ScRu2Al [Fm-3m] by linear response in r2SCAN => EPC constant λ 0.58
ErB2C2 [P4/mbm] by linear response in r2SCAN => EPC constant λ 0.52
Au1 Bi1 Li1 [F-43m] by linear response in PBEsol => EPC constant λ 0.42
Hf2AuSb3 [P-4m2] by linear response in PBEsol => EPC constant λ 0.52